{"compound": "(11-20) alpha-zirconium surface", "space_group": "P63/mmc, no. 194", "method": "r²SCAN+rVV10", "work function Φ [eV]": 3.1, "observed": "Zr (P63/mmc): work function = 4.21 eV (polycrystal, thermionic)"}
{"compound": "CuSn2Sb3", "space_group": "Cc", "system": "(010) surface", "method": "r²SCAN+rVV10", "work function Φ [eV]": 4.6}
{"compound": "(101) tetragonal Ag1 S2 Yb1 surface", "space_group": "I41/amd, no. 141", "method": "r²SCAN+rVV10", "work function Φ [eV]": 5.5}
{"compound": "Y2AlH2", "space_group": "Cmcm", "system": "(190) surface", "method": "r²SCAN", "work function Φ [eV]": 3.2}
{"compound": "(100) tetragonal Ge1 Zr3 surface", "space_group": "P42/n, no. 86", "method": "r²SCAN+rVV10", "work function Φ [eV]": 3.6}
{"compound": "(210) cubic Au1 Nb6 Rh1 surface", "space_group": "Pm-3, no. 200", "method": "r²SCAN", "work function Φ [eV]": 4.1}
{"compound": "(010) orthorhombic Al1 Re1 Sc1 surface", "space_group": "Cmcm, no. 63", "method": "r²SCAN", "work function Φ [eV]": 4.1}
{"compound": "(100) orthorhombic Ag2 Ga1 Zn1 surface", "space_group": "Pmm2, no. 25", "method": "r²SCAN", "work function Φ [eV]": 4.2}